At the r2SCAN meta-GGA level, an O atom (bonded to 1 In and 3 Zn; 2.63 Å from the defect) at interstitial H (charge -1; as H on metal; nearest metals Zn at 1.6 Å, In at 1.8 Å, In at 3.4 Å, In at 3.4 Å and Zn at 3.4 Å) in amorphous InGaZnO4 (cooled at 3 K/ps) (remark: not checked against measurements; a learned potential made the glass; usually not the lowest form at this charge; includes a lasting rearrangement of the glass; without the cell's charged background, about 0.2 eV higher per unit of positive charge; with the core hole its sign may differ) shows a ΔEB(O 1s, initial state) with respect to the pristine-film O average of -0.34 eV and an initial-state oxygen 1s core-electron binding energy minus that of the same atom without the defect of -0.15 eV.